ordered KCl<sub>0.5</sub>I<sub>0.25</sub>Br<sub>0.25</sub> [P2/c, monoclinic], (2+2) SL by DFT-LDA (remark: doubtful) -> hole effective mass m<sub>h</sub>* harmonically averaged over directions 1.661 m₀
SnPtS<sub>2</sub>SeTe [Pm, monoclinic], (1+1) SL by LAK -> hole effective mass m<sub>h</sub>* harmonically averaged over directions 0.319 m₀
ordered BTa<sub>0.5</sub>Nb<sub>0.5</sub>O<sub>4</sub> [I-4m2, tetragonal], (1+1) SL by GGA-PBEsol -> hole effective mass m<sub>h</sub>* harmonically averaged over directions 1.827 m₀
ordered InMg<sub>0.5</sub>Zn<sub>0.5</sub>SiN<sub>3</sub> [P1, triclinic], (2+2) SL by GGA-PBEsol (remark: doubtful) -> hole effective mass m<sub>h</sub>* harmonically averaged over directions 2.091 m₀
CdZnSe2 [P-4m2] by GGA-PBE -> hole effective mass m<sub>h</sub>* harmonically averaged over directions 0.172 m₀
ordered InI<sub>0.5</sub>Br<sub>0.5</sub> [Amm2, orthorhombic], (1+1) SL by GGA-PBEsol -> hole effective mass m<sub>h</sub>* harmonically averaged over directions 0.218 m₀, G<sub>VRH</sub> 9.70 GPa, Young's modulus (Voigt–Reuss–Hill average) 25.15 GPa, highest zone-center phonon frequency of the computed cell 95.36 cm-1, Poisson's ratio (Hill) 0.296, longitudinal sound velocity v<sub>l</sub> (polycrystalline) 2.455 km/s
ordered Mg<sub>0.5</sub>Zn<sub>0.25</sub>Cd<sub>0.25</sub>Te [P-4m2, tetragonal], (2+2) SL by GGA-PBEsol -> hole effective mass m<sub>h</sub>* harmonically averaged over directions 0.283 m₀
ScInAlGaO<sub>6</sub> [R3, rhombohedral], (1+1) SL by GGA-PBEsol (remark: doubtful) -> hole effective mass m<sub>h</sub>* harmonically averaged over directions 2.518 m₀
PdPtAs4 [C2], 2 + 2 superlattice by GGA-PBEsol -> hole effective mass m<sub>h</sub>* harmonically averaged over directions 0.746 m₀, G<sub>VRH</sub> 47.81 GPa, Young's modulus (Voigt–Reuss–Hill average) 123.1 GPa, Poisson's ratio (Hill) 0.287, longitudinal sound velocity v<sub>l</sub> (polycrystalline) 4.330 km/s, transverse sound velocity v<sub>t</sub> of the polycrystalline aggregate 2.365 km/s
cubic barium zirconium oxide [Pm-3m, cubic] by r2SCAN meta-GGA (remark: doubtful) -> hole effective mass m<sub>h</sub>* harmonically averaged over directions 1.271 m₀
ordered In<sub>0.5</sub>Ga<sub>0.5</sub>Se<sub>0.5</sub>S<sub>0.5</sub> [Pm, monoclinic], (3+3) SL by GGA-PBEsol -> hole effective mass m<sub>h</sub>* harmonically averaged over directions 0.430 m₀
ordered Na<sub>0.5</sub>Li<sub>0.5</sub>BiTe<sub>2</sub> [I-4m2, tetragonal], (1+1) SL by GGA-PBEsol (remark: doubtful) -> hole effective mass m<sub>h</sub>* harmonically averaged over directions 0.540 m₀
InSc2AlO6 [R3] by DFT-LDA -> hole effective mass m<sub>h</sub>* harmonically averaged over directions 1.592 m₀, G<sub>VRH</sub> 85.37 GPa, Young's modulus (Voigt–Reuss–Hill average) 224.8 GPa, C<sub>11</sub> 347.9 GPa, C<sub>12</sub> 179.3 GPa, C<sub>13</sub> 132.3 GPa
cubic SrZrO3 [Pm-3m] by GGA-PBE (remark: doubtful) -> hole effective mass m<sub>h</sub>* harmonically averaged over directions 1.290 m₀
Cd2Zn2SeTe3 [Pmm2] by GGA-PBE -> hole effective mass m<sub>h</sub>* harmonically averaged over directions 0.151 m₀
ordered ZrGe<sub>0.5</sub>Si<sub>0.5</sub>O<sub>4</sub> [I-4, tetragonal] by GGA-PBE (remark: doubtful) -> hole effective mass m<sub>h</sub>* harmonically averaged over directions 1.579 m₀